Simulation summary

At the HSE06 level, Sc2PN [P4/mmm] (remark: doubtful: the cell and its end members may not have kept one structure) shows an excess enthalpy over a mechanical mixture of Fm-3m ScN and Fm-3m ScP of 448.9 meV per atom.